{"compound": "In3IrRhTi3", "space_group": "P3", "method": "PBEsol", "DOS near EF (about ±0.4 eV) [states/eV per atom]": 0.611}